DFT results

compound, space group, theory, remark, energy relative to the composition-weighted average of MnS2 and MoS2 in their R-3m forms [meV/atom]
Mo3MnS8, "R-3m, No. 166", rVV10, doubtful: the cell and its end members may not have kept one structure, 42.76
Mn3MoS8, R-3m, HSE06, doubtful: it includes the strain energy of another functional's geometry, 34.17